Calculated properties

At the MACE-MPA-0 (machine-learned potential) level, Cu2CdSnO4 [P312] (+1% biaxial strain in the (10-10) plane) shows a volume per atom of 14.7 Å3/atom.

According to WC, CdNi2O4 [Fd-3m] (spins alternating (001) planes) has an electronic density of states near the Fermi level (within about 0.4 eV) of 0.505 states/eV per atom, a spin polarization around the Fermi energy of 16.68 % and a largest on-site spin moment of 1.043 Bohr magnetons.